{"compound": "purple gold (AuAl2)", "system": "Ga_Al center, site fraction 1/16", "method": "vdW-DF2", "remark": "doubtful: it includes the strain energy of another functional's geometry", "substitution energy [eV]": 0.8}
{"compound": "In2Al5Sb7", "space_group": "Imm2", "system": "neutral Al_In center, 28-atom simulation cell", "method": "DFT (PBEsol)", "mean outward relaxation of the nearest neighbours around the defect [angstrom]": -0.119, "maximum displacement of a host atom from its unrelaxed position [angstrom]": 0.132}
{"compound": "YBiO3", "space_group": "R-3", "method": "DFT-LDA", "remark": "doubtful: it includes the strain energy of another functional's geometry", "enthalpy of formation [eV atom⁻¹]": -2.7}
{"compound": "CsIBrF", "space_group": "I4/mmm", "method": "PET-MAD-S 1.6 (machine-learned potential)", "enthalpy of formation [eV atom⁻¹]": -1.6}
{"compound": "Cs2PtF4Cl2", "space_group": "I4/mmm", "system": "(100) surface plane, 7.0 Å thick film", "method": "hybrid DFT (HSE06)", "electron affinity (EA) [eV]": 3.9}
{"compound": "In2Al2N3P", "space_group": "Pm", "system": "C substituting for N (site 1 of 3), 1 in 12", "method": "PET-OMat-S (machine-learned potential)", "substitution energy [eV]": 1.6}
{"compound": "BaPdNiGa", "space_group": "R3m", "system": "(11-20) surface, 8.6 Å film", "method": "DFT (r2SCAN)", "nearest-neighbor distance averaged over all atoms [angstrom]": 2.600, "film thickness (nucleus to nucleus) [angstrom]": 7.190, "shortest nearest-neighbor distance [angstrom]": 2.401}
{"compound": "InGaAl2O6", "space_group": "C2/c", "system": "(001) surface plane, 5.2 Å thick film", "method": "hybrid DFT (HSE06)", "γ_surf [J m⁻²]": 1.1}